Simulation summary

crystal, symmetry, case, functional, result
orthorhombic BaSeCl, "Immm, no. 71", -, r²SCAN, volume 34 Å³/atom
orthorhombic Cr2B3, "Cmcm, no. 63", -, LDA+SOC, density of states within about 0.2 eV of the Fermi level 0.643 states/eV per atom
monoclinic SnAl2GeO7, "Cm, no. 8", -, PBEsol, mean electron mass 0.34 m_e
monoclinic Sn3NbS5Se3, "Cm, no. 8", P = 2 GPa, PBEsol, volume 23 Å³/atom